Computed values

According to DFT-r2SCAN, CaMn<sub>4</sub>O<sub>8</sub> (space group P2<sub>1</sub>/c, monoclinic) has a density of 4.59 g/cm³, an energy above competing phases of -5 meV/atom and a cohesive energy of 5.20 eV/atom.

At the DFT-r2SCAN level, La5Ru19As12 (space group P-62m) shows a density of 9.66 g/cm³, an energy above competing phases of 51 meV/atom, a cohesive energy of 5.42 eV/atom and a states at Fermi level of 0.58 per eV per atom.

According to r²SCAN+rVV10, AgTaWO<sub>6</sub> (space group R3, rhombohedral) has a density of 8.24 g/cm³, an energy above competing phases of 28 meV/atom and a cohesive energy of 6.36 eV/atom.

At the r²SCAN+rVV10 level, Cs<sub>3</sub>InAs<sub>2</sub> (space group Ibam, orthorhombic) shows a density of 4.66 g/cm³, an energy above competing phases of 3 meV/atom and a cohesive energy of 2.48 eV/atom.

At the DFT-r2SCAN level, Er<sub>2</sub>Co<sub>2</sub>Sn (space group Immm, orthorhombic) shows a density of 9.79 g/cm³, an energy above competing phases of 103 meV/atom and a states at Fermi level of 0.64 per eV per atom.

According to r²SCANh, HoCrO3 (space group Pnma) has a density of 8.20 g/cm³ and an energy above competing phases of -63 meV/atom.

According to DFT-r2SCAN, ZrNi<sub>2</sub>Rh (space group Cmcm, orthorhombic) has a density of 9.41 g/cm³, an energy above competing phases of 13 meV/atom, a cohesive energy of 5.65 eV/atom and a states at Fermi level of 0.63 per eV per atom.

According to DFT-r2SCAN, Y7Pt3 (space group P63mc) has a density of 7.44 g/cm³, an energy above competing phases of 15 meV/atom, a cohesive energy of 5.48 eV/atom and a states at Fermi level of 1.14 per eV per atom.

According to DFT-r2SCAN, SrAg<sub>9</sub>Zn<sub>2</sub> (space group I4<sub>1</sub>/amd, tetragonal) has a density of 8.68 g/cm³, an energy above competing phases of 11 meV/atom, a cohesive energy of 2.66 eV/atom and a states at Fermi level of 0.27 per eV per atom.

At the r²SCAN+rVV10 level, Th<sub>5</sub>RuSb<sub>3</sub> (space group P6<sub>3</sub>/mcm, hexagonal) shows a density of 10.75 g/cm³, an energy above competing phases of -3 meV/atom, a cohesive energy of 6.07 eV/atom and a states at Fermi level of 0.78 per eV per atom.

At the r²SCAN+rVV10 level, CrSiSe<sub>3</sub> (space group R-3, rhombohedral) shows a density of 4.78 g/cm³, an energy above competing phases of -26 meV/atom and a cohesive energy of 4.00 eV/atom.

According to DFT-r2SCAN, Cu<sub>3</sub>GeO<sub>4</sub> (space group Pmn2<sub>1</sub>, orthorhombic) has a density of 5.90 g/cm³, an energy above competing phases of 117 meV/atom, a cohesive energy of 4.32 eV/atom and a states at Fermi level of 0.44 per eV per atom.

According to DFT-r2SCAN, NbMo<sub>3</sub>B<sub>4</sub> (space group Amm2, orthorhombic) has a density of 8.34 g/cm³, an energy above competing phases of 7 meV/atom, a cohesive energy of 6.61 eV/atom and a states at Fermi level of 0.38 per eV per atom.

According to DFT-r2SCAN, NpNbO<sub>4</sub> (space group C2/c, monoclinic) has a density of 8.19 g/cm³, an energy above competing phases of -34 meV/atom and a cohesive energy of 6.97 eV/atom.

At the DFT-r2SCAN level, cubic perovskite SrZrO<sub>3</sub> shows a density of 5.28 g/cm³, an energy above competing phases of 51 meV/atom and a cohesive energy of 6.74 eV/atom. As measured, it has a density of 5.48 g/cm³ (cubic, theoretical density).

According to r²SCAN+rVV10, Tl<sub>2</sub>ZnSnTe<sub>4</sub> (space group I-42m, tetragonal) has a density of 7.26 g/cm³, an energy above competing phases of -3 meV/atom and a cohesive energy of 2.86 eV/atom.

According to r²SCAN+U, Sr<sub>16</sub>ZnCo<sub>7</sub>Nb<sub>8</sub>O<sub>48</sub> (space group Fm-3m, cubic) has a density of 5.91 g/cm³ and an energy above competing phases of 5 meV/atom.

According to DFT-r2SCAN, ScB12 (space group Fm-3m) has a density of 2.86 g/cm³, an energy above competing phases of -18 meV/atom, a cohesive energy of 6.25 eV/atom and a states at Fermi level of 0.08 per eV per atom. Experiment gives it a density of 2.836 g/cm³ (cubic, X-ray density).

At the DFT-r2SCAN level, Tb4ZnSi3 (space group Pmc21) (no spin) shows a density of 7.27 g/cm³ and a states at Fermi level of 0.661 per eV per atom.

At the r²SCAN+rVV10 level, delafossite YCuO2 (space group R-3m) shows a density of 5.05 g/cm³, an energy above competing phases of 39 meV/atom and a cohesive energy of 6.16 eV/atom.

At the r²SCAN+rVV10 level, Nb3S2 (space group I4/mmm) shows a density of 6.60 g/cm³, an energy above competing phases of 69 meV/atom, a cohesive energy of 6.15 eV/atom and a states at Fermi level of 0.41 per eV per atom.

At the DFT-r2SCAN level, Zr6Cu16Al7 (space group Fm-3m) shows a density of 6.97 g/cm³, an energy above competing phases of -35 meV/atom, a cohesive energy of 4.58 eV/atom and a states at Fermi level of 0.39 per eV per atom.

At the DFT-r2SCAN level, Ti<sub>3</sub>Co<sub>4</sub>Zn (space group R-3m, rhombohedral) shows a density of 7.28 g/cm³, an energy above competing phases of -14 meV/atom, a cohesive energy of 4.67 eV/atom and a states at Fermi level of 0.33 per eV per atom.

At the r²SCAN+rVV10 level, hexagonal antiperovskite Ba<sub>3</sub>SbN shows a density of 5.59 g/cm³, an energy above competing phases of -138 meV/atom and a cohesive energy of 3.99 eV/atom.

According to DFT-r2SCAN, GdClF<sub>2</sub> (space group Cmcm, orthorhombic) has a density of 5.84 g/cm³, an energy above competing phases of -2 meV/atom and a cohesive energy of 5.58 eV/atom.

At the r²SCAN+U level, CaMn8O16 (space group Pc) shows a density of 4.51 g/cm³ and an energy above competing phases of 11 meV/atom.

According to DFT-r2SCAN, L12 Fe<sub>3</sub>Ge has a density of 8.13 g/cm³, an energy above competing phases of -18 meV/atom, a cohesive energy of 4.54 eV/atom and a states at Fermi level of 0.35 per eV per atom.

At the r²SCAN+rVV10 level, ordered Sn<sub>0.25</sub>Ge<sub>0.75</sub> (space group P-4m2, tetragonal) shows a density of 5.49 g/cm³, an energy above competing phases of 47 meV/atom, a cohesive energy of 3.86 eV/atom and a states at Fermi level of 0.02 per eV per atom.

At the r²SCAN+rVV10 level, ordered AgIn<sub>0.5</sub>Ga<sub>0.5</sub>TeSe (space group C2, monoclinic) shows a density of 5.86 g/cm³, an energy above competing phases of 24 meV/atom and a cohesive energy of 3.20 eV/atom.

At the r²SCAN+D4 level, BSe (space group R-3m, rhombohedral) shows a density of 4.57 g/cm³ and an energy above competing phases of 12 meV/atom.

At the r²SCAN+rVV10 level, CeBi2O4Se (space group P4/mmm) shows a density of 8.82 g/cm³, an energy above competing phases of 18 meV/atom and a cohesive energy of 5.04 eV/atom.

According to DFT-r2SCAN, Ba2ZnTeO6 (space group Fm-3m) has a density of 6.93 g/cm³, an energy above competing phases of -41 meV/atom and a cohesive energy of 4.69 eV/atom.